First-principles data

r2SCAN run on palladium gallium telluride Pd8Ga2Te (Immm) finished: interband ε2 (0.5 eV) = 83, interband ε2 (0.75 eV) = 55, interband ε2 (1 eV) = 39, interband ε2 (1.25 eV) = 29, interband ε2 (1.5 eV) = 24, interband ε2 (2 eV) = 21
r2SCAN+rVV10 run on platinum rhodium telluride Pt3RhTe8 (R-3m) finished: interband ε2 (0.5 eV) = 13, interband ε2 (0.75 eV) = 16, interband ε2 (1 eV) = 14, interband ε2 (1.25 eV) = 19, interband ε2 (1.5 eV) = 15, interband ε2 (2 eV) = 21
r2SCAN run on intermetallic Ca2Zn4Al3 (Cmce) finished: interband ε2 (3 eV) = 11, interband ε2 (5 eV) = 4.6
r2SCAN run on CrNi4Cu (P4/mmm) finished: interband ε2 (0.5 eV) = 132, interband ε2 (0.75 eV) = 79, interband ε2 (1 eV) = 54, interband ε2 (1.25 eV) = 40, interband ε2 (1.5 eV) = 34, interband ε2 (2 eV) = 22
r2SCAN run on intermetallic BaAu2Al (Pnma) finished: interband ε2 (0.5 eV) = 63, interband ε2 (0.75 eV) = 46, interband ε2 (1 eV) = 38, interband ε2 (1.25 eV) = 27, interband ε2 (1.5 eV) = 21, interband ε2 (2 eV) = 14
r2SCAN run on intermetallic Zr6In5Al (Immm) finished: interband ε2 (3 eV) = 16, interband ε2 (5 eV) = 13
r2SCAN run on SrAg4Bi2 (R-3m) finished: interband ε2 (3 eV) = 15, interband ε2 (5 eV) = 5.6
r2SCAN+rVV10 run on calcium zinc bismuth antimonide CaZn2BiSb (P3m1) finished: interband ε2 (0.5 eV) = 3.4, interband ε2 (0.75 eV) = 2.1, interband ε2 (1 eV) = 1.4, interband ε2 (1.25 eV) = 2.0, interband ε2 (1.5 eV) = 3.9, interband ε2 (2 eV) = 9.8